First-principles data

- Mo(CO)6 adsorbed on Mo(321): detailed balance with unit sticking on optB88-vdW//rev-vdW-DF2 (remark: the same calculation in rev-vdW-DF2 missed its lab check on binding energies; some starts fell apart, so it may be short-lived) log10 of the desorption rate constant in s⁻¹ at 200 °C -33.5, log10 of the desorption rate constant in s⁻¹ at 300 °C -24.2, log10 of the desorption rate constant in s⁻¹ at 400 °C -17.7
- Ge, Ca at a substitutional site (CaGe), -2 charge state, Ca relaxes to an interstitial-like position next to the vacated site: HSE06 (partly with r²SCAN force constants) + T-matrix (remark: not checked against measurements; from a small supercell, whose images affect the defect strongly) resonance frequency for phonon scattering 1.5 THz
- amorphous In-Ga-O with In:Ga = 1:5, In atom (neighbours O at 2.05, 2.12, 2.14, 2.19, 2.42 and 2.52 Å; nearest metal Ga at 2.95 Å; 4.65 Å from the defect) at an O vacancy (charge +1; the missing O was bonded to 3 Ga; nearest metals Ga at 1.7 Å, Ga at 1.8 Å, Ga at 2.3 Å, Ga at 2.7 Å and Ga at 3.4 Å): LAK on r²SCAN geometries (remark: a learned potential made the glass; the structure isn't a minimum in HSE06; this form is never the stable one in HSE06) s-projected atomic spin population (PAW sphere) 0.001 electrons, p component of the local spin magnetization in the PAW sphere 0.003 electrons, l = 2 spin population in the atom's PAW augmentation sphere 0.002 electrons
- dissociation of adsorbed CH<sub>3</sub>CH<sub>2</sub>CHC into adsorbed CH<sub>3</sub>CHCHC and H on Rh(211): r²SCAN+rVV10//rev-vdW-DF2 (remark: not checked against measurements; the slab's lower magnetic state isn't used) ΔE<sub>rxn</sub> (species adsorbed separately) -0.54 eV
- second intermediate in the aqueous cleavage of the Si-O bond of SiF3-OSi(OH)3 (a cluster model of SiO2) by F⁻ with NH4⁺, 3 further explicit waters, etchant at 1 mol/L, its parts already together, associative path; at this point: adduct: B3LYP-D4/C-PCM Si–O distance to the leaving group 1.712 Å
- aqueous equilibrium [HfF5(H2O)2]⁻ + F⁻ ⇌ [HfF6]²⁻ + 2 H2O: r²SCAN-D4/SMD//B3LYP-D4 with 12 explicit outer waters (remark: the same calculation in ωB97M-V/SMD missed its lab check; the method's mean absolute error on like measurements is 1.9 log units) log₁₀ K<sub>bind</sub> (25 °C) 1.9
- clean Cu(111), ordered monolayer of the alcohol C18H38O (R-OH → RO* + ½ H2, R = octadecyl), coverage 4.55 molecules nm⁻², 1 per surface cell: rev-vdW-DF2 (remark: this kind of calculation missed its lab check; such changes were mostly too negative) work function change upon coating -1.64 eV
- Sc substituting for Al at the coincidence interface of Al3Sc(111) with two sheets of graphene, most stable site, one antisite atom per 0.87 nm², matched at 3:16 surface cells, rotated by 30°, graphene strained by 1.8% and 1.8%: r²SCAN+rVV10 (remark: an idealized interface, with no sites tried inside the graphene) distance from the Sc antisite atom to the nearest C atom 2.68 Å, distance from the Sc antisite atom to the nearest Al atom 3.11 Å, minimum Sc-Sc interatomic distance measured from the antisite atom 3.19 Å, q<sub>Bader</sub>(Sc antisite) 1.30 e, Hirshfeld local moment of the Sc antisite 0.44 μ_B, Voronoi volume of the Sc antisite 21.0 Å3
- vacant O site near the boundary between non-crystalline HfO<sub>2</sub> and non-crystalline InGaZnO<sub>4</sub>, 1.5 Å into the amorphous HfO2 from interface 2, total charge 0, reaction: the O vacancy + H2 → 2 H on its cations: HISS + transition-state theory with a kT/h prefactor (remark: one path at one site in one model; not checked against measurements) log10(k<sub>reverse</sub> [s⁻¹]) at 125 °C, incl. ZPE -2.8, log10(k<sub>reverse</sub> [s⁻¹]) at 400 °C, incl. ZPE 3.9
- the reaction Al(CH3CH(CH2)CH3)Cl* → Al(CH3CH(CH2)CH3)* + Cl* on Al/Sc-terminated Al3Sc(111): harmonic transition-state theory on RPBE//rev-vdW-DF2 log10(k<sub>f</sub>/s⁻¹) at 200 °C 10.8, log10(k<sub>f</sub>/s⁻¹) at 300 °C 11.2, log10(k<sub>f</sub>/s⁻¹) at 400 °C 11.4, log10 of the reverse reaction rate per site in s⁻¹ at unit coverages and 300 °C 11.3
- gas-phase ligand-exchange reaction Rh(CH2CHCH2)(CO)2 + AlCl3 → RhCl(CO)2 + Al(CH2CHCH2)Cl2: ωB97X-D3(BJ) entropy change of the reaction at 298 K and 1 bar 35.5 J/(mol K), ZPE contribution to the enthalpy of reaction -2.8 kJ mol⁻¹
- the gas-phase protolysis WOF4 + HI → WOF3I + HF: transition-state theory with Eckart tunneling on PW6B95-D3(BJ)//ωB97X-D3(BJ) (remark: the same calculation in ωB97M-V missed its lab check on rates) log₁₀ of the rate coefficient in cm³ molecule⁻¹ s⁻¹ at 100 °C in the high-pressure limit -21.9, log₁₀ of the rate coefficient in cm³ molecule⁻¹ s⁻¹ at 200 °C in the high-pressure limit -20.0, log₁₀ of the rate coefficient in cm³ molecule⁻¹ s⁻¹ at 300 °C in the high-pressure limit -18.8, log₁₀ of the rate coefficient in cm³ molecule⁻¹ s⁻¹ at 400 °C in the high-pressure limit -17.9
- clean W(110), HfCl4 adsorbed on a full inhibitor layer of butanoic acid (bound by nPrCOOH → C4H7O* + O* + ½ H2; 4.0 per nm²), less one molecule per cell,, in-plane cell area 1.48 nm²: r²SCAN+rVV10 (remark: not checked against measurements) adsorption energy for molecular (undissociated) adsorption, negative if favorable -2.08 eV
- hydroxylated α-cristobalite SiO<sub>2</sub>(101) (single silanols, 4.9 OH/nm²), reaction O-SiH2(NEt2)* + NH2 → O-SiH2(NEtCHMe)* + NH3 (hydrogen abstraction by a radical; following O-H* + SiH2(NEt2)2 → O-SiH2(NEt2)* + HNEt2; the grafted Si is bonded to one O of the surface), A<sub>cell</sub> = 1.63 nm²: RPBE//r²SCAN+rVV10 (remark: not checked against measurements; depends by tenths of an eV on whether the radical is hydrogen-bonded; depends on whether the radical takes a hydrogen bond) reaction barrier with respect to the adsorbed initial state 0.09 eV, transition-state energy relative to the separated reactants 0.09 eV, transition-state energy relative to the adsorbed products 0.80 eV, overall barrier for reaction and desorption, taken as the largest uphill energy difference from any earlier to any later state 0.09 eV
- ruthenium (10-10) surface, bare before adsorption, with 13.1 × 10¹⁴ O atoms/cm² adsorbed, reaction O(g) → O(surface), 0.92 nm² slab cell: RPBE//r²SCAN+rVV10 (remark: r2SCAN+rVV10 missed its lab check; r2SCAN+rVV10's magnetism here may be an artefact) mean reaction energy between zero coverage and this coverage -4.79 eV
- perovskite LaScO3, (110) film at +2% biaxial strain, space group Pnma, pseudocubic axes a ≤ b: PBEsol on r²SCAN+rVV10 geometries (remark: this method missed its lab check) aa component of the electronic dielectric tensor 5.12, high-frequency dielectric constant along b 5.12, ε<sub>∞</sub> along c 4.97